First-principles data

Crystal; Symmetry; Case; Method; Remark; Result
rhombohedral CuAg₃; R3̄m; (112̄0) face, 12.7 Å film; r²SCAN; -; E_vac − E_F 4.1 eV
Ba3Fe3Si2TaO14; P321; neutral Si interstitial, 46-atom cell, from the pure elements; r²SCAN; not the ground state; formation energy E_f -1.4 eV
tetragonal CuTi₂H₂; I4/mmm; (100) face, 4.7 Å film; r²SCAN; -; surface energy σ 2.0 J/m²
GaAl3P2Sb2; Cm; (010) surface, 6.2 Å film; r²SCAN+D3(BJ); doubtful: it includes the strain energy of another functional's geometry; surface energy σ 0.9 J/m²
monoclinic CuPdNi₂Mg₄; C2/m; -; EAM (force field); doubtful: this method may have relaxed the cell to another structure than the given one; energy relative to the composition-weighted average of Mg₄Pd₃Cu and Mg₄Ni₃Cu in their R3̄m forms 0.333 meV atom⁻¹
GeS2; Fdd2; Fe substituting for Ge (site 1 of 2), 1 in 12; GGA-PBEsol; doubtful: it relaxed to a cell whose proportions differ from the given one's by over 8%; "cell spin magnetic moment 4 μ_B; maximum local spin moment 2.733 μ_B"
MgB₂; -; thin film exposing the (101̄1) face, about 11 Å thick; HSE; -; E_vac − E_F 3.4 eV
BeHgZn3Te5; Imm2; (100) surface, 8.5 Å film; GGA-PBEsol; -; ionization energy 4.9 eV
Au; C2/m; (110) surface, 9.9 Å film; GGA-PBEsol; -; "mean nearest-neighbour distance 2.798 Å; slab thickness between the outermost nuclei 7.295 Å; shortest interatomic contact 2.798 Å"
monoclinic Sn₄Ga₂In₅; C2/m; V_In× center (9-fold site), 33-atom cell, from the pure elements; r²SCAN+D3(BJ)-ATM; doubtful; formation energy E_f 0.4 eV
tetragonal ZnLaCa; I4mm; (100) face, 3.6 Å film; r²SCAN; -; E_vac − E_F 2.8 eV
hexagonal Ga₃IrMg₃Ge₂; P6̄2m; -; MGGAC; -; electronic DOS in a window of about ±0.2 eV centered on the Fermi energy 0.371 states/eV per atom
NiAs-type CoSb; P63/mmc; (11-20) surface, 3.8 Å film; GGA-PBEsol; -; surface energy σ 1.2 J/m²
monoclinic Sn₄MgTe₅; C2/m; V_Sn× center (site 1 of 2), 30-atom cell; r²SCAN; -; "calculated maximum bandgap in the neighbourhood of the Fermi energy 0.461 eV; calculated HOMO-LUMO gap 0.000 eV"
trigonal Al₃Pt₂; P3̄m1; -; r²SCAN; -; electronic DOS in a window of about ±0.4 eV centered on the Fermi energy 0.185 states/eV per atom
B5As3Sb2; C2; (100) surface, 11.7 Å film; r²SCAN+D3(BJ); -; electron affinity (EA) 5.0 eV